Simulation summary

Q: What does r²SCAN+rVV10 give for AuSbI4 (C2/c)?
A: The formation energy per atom is -0.2 eV atom⁻¹.

Task: estimate the DFT-r2SCAN result for RuCuZnGa (F-43m).
Answer: mean Bader basin volume V_Bader of Ru 17.2 Å^3, mean Bader basin volume V_Bader of Cu 11.9 Å^3, mean Bader basin volume V_Bader of Zn 11.1 Å^3 and mean Bader basin volume V_Bader of Ga 12.1 Å^3

Q: What does DFT-r2SCAN give for Sr2Cu6ZnAl (C2/m)?
A: The number of 3d electrons per copper atom in filled states is 9.8, the barycentre of the filled part of the Cu 3d band referenced to the Fermi energy is -3.15 eV, the number of 3d electrons per zinc atom in filled states is 10, the barycentre of the filled part of the Zn 3d band referenced to the Fermi energy is -7.47 eV, the number of 3p electrons per aluminum atom in filled states is 3.0 and the barycentre of the filled part of the Al 3p band referenced to the Fermi energy is -2.54 eV.

Task: estimate the DFT-r2SCAN result for Ta5Ga (Cmmm).
Answer: elastic constant C44 98.5 GPa, elastic constant C55 95.6 GPa and elastic constant C66 44.5 GPa